First-principles data

Calculations on In2Ga2As2SbP [Pm] with optB88-vdW yield an InGaAsSb–InGaAsP mixing energy (Pmn21 endmembers as reference) of 13.62 meV atom⁻¹.